First-principles data

Q: What does r2SCAN+rVV10 give for hydroxylated monoclinic ZrO₂(1̄11) with a bridging OH coverage of 4.5 per nm², in which 4.5 OH per nm² have been replaced by Cl (1.33 nm² cell) (remark: from a provisional projection)?
A: The mean ICOHP per Cl-Zr bond, added Cl with 2 Zr neighbors is -2.79 eV and the average Cl–Zr ICOBI of added Cl atoms coordinated to 2 Zr is 0.45.